- a hole in MgO at strains of −1% and +1%: PBEsol with a tuned U self-trapping energy 0.236 eV, hopping barrier 0.395 eV
- a hole in corundum In2O3 at strains of +2% and −1%: PBEsol+U self-trapping energy 1.07 eV, hopping barrier 0.452 eV, optical depth 2.44 eV